Computed values

* LiMgLa2Au4Zn4 (C2/m, monoclinic): SevenNet-l3i5 (machine-learned potential) cell volume per atom 21 Å^3/atom
* Cs2CdSbH (P21/m, monoclinic): mBEEF cell volume per atom 41 Å^3/atom
* Cs2Ru4AsP3 (Amm2): DFT-PBEsol cell volume per atom 22 Å^3/atom
* MgZn2CdSSeTe2 (P1, triclinic): DFT-r2SCAN cell volume per atom 27 Å^3/atom